Calculated properties

r²SCAN predicts that the Ta-Co-Ga compound TaCo3Ga2 [P4/mmm, No. 123] has a max. atomic-sphere spin moment m_s of 1.30 Bohr magnetons. r²SCAN predicts that sodium ruthenium oxide (Na3RuO4) [C2/m, No. 12] has a max. atomic-sphere spin moment m_s of 1.44 Bohr magnetons. r²SCAN predicts that Ti3RuPd2 [P4/mmm] has a max. atomic-sphere spin moment m_s of 0.75 Bohr magnetons. r²SCAN predicts that copper zinc fluoride (CuZnF5) [P2_1/c, No. 14] has a max. atomic-sphere spin moment m_s of 1.17 Bohr magnetons and an energy change from the most favourable altermagnetic order to the most favourable competing order of -9.6 meV per magnetic atom. r²SCAN gives the Hf-Fe-Zn compound HfFe4Zn8 [I4/mmm, No. 139] a max. atomic-sphere spin moment m_s of 2.65 Bohr magnetons, a mean spin splitting ⟨ΔE_s⟩ of the filled bands (topmost 1 eV) of 0.116 eV, an avg. spin splitting (CBM to CBM + 1 eV) of 0.094 eV and an energy change from the most favourable altermagnetic order to the most favourable competing order of 4.1 meV per magnetic atom. r²SCAN gives the Ti-Mo-Sn compound Ti12MoSn3 [Pmmm, No. 47] a max. atomic-sphere spin moment m_s of 0.68 Bohr magnetons. r²SCAN predicts that rubidium sodium copper fluoride (Rb3NaCu2F9) [P-3m1, No. 164] has a max. atomic-sphere spin moment m_s of 0.98 Bohr magnetons. r²SCAN gives CrRu2Ir [Pnma] a max. atomic-sphere spin moment m_s of 2.12 Bohr magnetons, a mean spin splitting ⟨ΔE_s⟩ of the filled bands (topmost 1 eV) of 0.028 eV, an avg. spin splitting (CBM to CBM + 1 eV) of 0.026 eV and an energy change from the most favourable altermagnetic order to the most favourable competing order of 15 meV per magnetic atom. r2SCAN+U predicts that LaZnFeSnO6 [Pc] has a max. atomic-sphere spin moment m_s of 3.89 Bohr magnetons and an energy change from the most favourable altermagnetic order to the most favourable competing order of -1.7 meV per magnetic atom. r²SCAN predicts that scandium uranium selenide (ScUSe3) [Cmcm, No. 63] has a max. atomic-sphere spin moment m_s of 2.58 Bohr magnetons. r²SCAN gives manganese rhodium selenide (Mn3Rh2Se8) [C2/m, No. 12] a max. atomic-sphere spin moment m_s of 4.32 Bohr magnetons. r²SCAN predicts that Ba2Fe2As2N [C2/m, No. 12] has a max. atomic-sphere spin moment m_s of 2.76 Bohr magnetons.